## single copper adatom on molybdenum (110) subjected to 3% in-plane biaxial compression
r²SCAN+rVV10 results
minimum adatom–Mo distance in the ground-state adsorption geometry: 2.51 Å
elevation above the unadsorbed surface's outermost atom at the energetically lowest site: 1.95 Å
Bader charge at the most stable site: -0.23 e
magnitude of the Hirshfeld atomic spin population N↑ − N↓ of the adatom at the minimum-energy site: 0.00 μB